Computed values

formula  space group  functional  result
Hf₃ZrCo₂ intermetallic  Pmc2₁, no. 26  DFT (r2SCAN)  shortest Hf–Co distance 2.49 Å; shortest Zr–Co distance 2.49 Å
vanadium tungsten sulfide V₃WS₆  P6₃22, no. 182  DFT (r2SCAN)  shortest V–S distance 2.36 Å; shortest W–S distance 2.40 Å
lanthanum cobalt gallium carbide La₂Co₂Ga₂C  C2/m, no. 12  DFT (r2SCAN)  shortest Co–C distance 1.76 Å; shortest Co–Ga distance 2.39 Å; shortest La–C distance 2.76 Å
CsIn3Br8  P-3m1  r2SCAN+rVV10  shortest In–Br distance 2.50 Å; shortest Cs–Br distance 3.65 Å
scandium gallium silicide ScGaSi  Cmcm, no. 63  DFT (r2SCAN)  closest Si–Si contact distance 2.47 Å; closest Ga–Ga contact distance 2.73 Å; shortest Sc–Si distance 2.75 Å
LaPt₄Ga₂Al intermetallic  R3̄m, no. 166  DFT (r2SCAN)  shortest Pt–Al distance 2.49 Å; shortest Pt–Ga distance 2.52 Å; shortest La–Pt distance 3.16 Å
Y₃RuSn₃ intermetallic  C2/m, no. 12  DFT (r2SCAN)  shortest Ru–Sn distance 2.63 Å; closest Sn–Sn contact distance 2.94 Å; shortest Y–Sn distance 3.06 Å; shortest Y–Ru distance 3.07 Å
potassium thallium chloride KTl₂Cl₃  Immm, no. 71  r2SCAN+rVV10  shortest K–Cl distance 3.09 Å; shortest Tl–Cl distance 3.16 Å
sodium lanthanum osmium iodide NaLa₆OsI₁₂  R3̄, no. 148  r2SCAN+rVV10  shortest La–Os distance 2.87 Å; shortest Na–I distance 3.19 Å; shortest La–I distance 3.22 Å
CaNi2Ga2B  P4/mmm  DFT (r2SCAN)  shortest Ni–B distance 1.98 Å; shortest Ni–Ga distance 2.45 Å; shortest Ca–B distance 2.75 Å
LaYNiCu intermetallic  Amm2, no. 38  DFT (r2SCAN)  shortest Ni–Cu distance 2.64 Å; shortest Y–Ni distance 2.86 Å; shortest La–Cu distance 2.95 Å
Y3Al2  P4/mbm  DFT (r2SCAN)  closest Al–Al contact distance 2.66 Å; shortest Y–Al distance 3.14 Å
CH₁₀AlFN₂O₆P₂  Cmcm, no. 63  r2SCAN+rVV10  shortest N–H distance 1.03 Å; shortest H–C distance 1.09 Å; shortest P–O distance 1.50 Å; shortest Al–O distance 1.87 Å; shortest Al–F distance 1.88 Å
BaSr₇ intermetallic  Fm3̄m, no. 225  DFT (r2SCAN)  shortest Ba–Sr distance 4.36 Å; closest Sr–Sr contact distance 4.36 Å
Cu₂OI  I4̄2d, no. 122  DFT (r2SCAN)  shortest Cu–O distance 1.90 Å; shortest Cu–I distance 2.88 Å
europium gold silicide EuAu₂Si₂  I4/mmm, no. 139  DFT (r2SCAN)  closest Si–Si contact distance 2.33 Å; shortest Au–Si distance 2.57 Å; shortest Eu–Si distance 3.29 Å
La2Pt4AlSi3  P-4m2  DFT (r2SCAN)  shortest Pt–Si distance 2.45 Å; shortest Pt–Al distance 2.51 Å; shortest La–Pt distance 3.26 Å
SmCu₄Al₈ intermetallic  I4/mmm, no. 139  DFT (r2SCAN)  shortest Cu–Al distance 2.55 Å; closest Al–Al contact distance 2.65 Å; shortest Sm–Al distance 3.06 Å
lithium nickel palladium hydride Li₂NiPdH₆  Fm3̄m, no. 225  DFT (r2SCAN)  shortest Ni–H distance 1.59 Å; shortest Pd–H distance 1.76 Å; shortest Li–H distance 2.37 Å
magnesium gallium sulfide MgGa₂S₄  I4̄2m, no. 121  DFT (r2SCAN)  shortest Ga–S distance 2.29 Å; shortest Mg–S distance 2.44 Å
Tl₂Ni₂TeO₆  C2/m, no. 12  r2SCAN+U  shortest Te–O distance 1.95 Å; shortest Ni–O distance 2.10 Å; shortest Tl–O distance 2.79 Å
Sc₂Pt₄GaAl intermetallic  P3̄m1, no. 164  DFT (r2SCAN)  shortest Pt–Al distance 2.57 Å; shortest Pt–Ga distance 2.58 Å; shortest Sc–Pt distance 2.81 Å
C₁₆H₁₄O₆  P1̄, no. 2  r2SCAN+rVV10  shortest H–O distance 1.01 Å; shortest C–H distance 1.08 Å; shortest C–O distance 1.23 Å; closest C–C contact distance 1.36 Å
potassium copper manganese chloride KCu₂MnCl₆  C2/c, no. 15  r2SCAN+U+rVV10  shortest Cu–Cl distance 2.24 Å; shortest Mn–Cl distance 2.33 Å; shortest K–Cl distance 3.00 Å
potassium promethium dysprosium sulfide K₂PmDyS₄  P2/m, no. 10  r2SCAN+rVV10  shortest Dy–S distance 2.76 Å; shortest Pm–S distance 2.82 Å; shortest K–S distance 3.15 Å
Ta₃B₂As  P6₃/mmc, no. 194  DFT (r2SCAN)  shortest Ta–B distance 2.25 Å; shortest Ta–As distance 2.65 Å
C22H29BO4  P1  r2SCAN+rVV10  shortest C–H distance 1.08 Å; shortest C–O distance 1.21 Å; shortest B–O distance 1.37 Å; closest C–C contact distance 1.37 Å
rubidium ytterbium iron selenide RbYbFeSe₃  Cmcm, no. 63  r2SCAN+rVV10  shortest Fe–Se distance 2.37 Å; shortest Yb–Se distance 2.83 Å; shortest Rb–Se distance 3.45 Å
Zr2CrIn  P4/mmm  DFT (r2SCAN)  shortest Zr–Cr distance 2.83 Å; shortest Zr–In distance 3.09 Å
tungsten molybdenum silicide WMo₂Si₆  C222, no. 21  DFT (r2SCAN)  closest Si–Si contact distance 2.55 Å; shortest Mo–Si distance 2.57 Å; shortest W–Si distance 2.57 Å
silver gold tin selenide AgAuSnSe₄  Imma, no. 74  r2SCAN+rVV10  shortest Ag–Se distance 2.55 Å; shortest Au–Se distance 2.56 Å; shortest Sn–Se distance 2.63 Å
Ba2Sr6Cu5Co3O24  P2  r2SCAN+U  shortest Co–O distance 1.81 Å; shortest Cu–O distance 1.91 Å; shortest Sr–O distance 2.62 Å; shortest Ba–O distance 2.71 Å